DFT results

HSE06 run on In₄N₆ScY in C2/m (remark: doubtful: it includes the strain energy of another functional's geometry) finished: mixing enthalpy with respect to Immm ScIn₂N₃ and Immm YIn₂N₃ = 2.976 meV per atom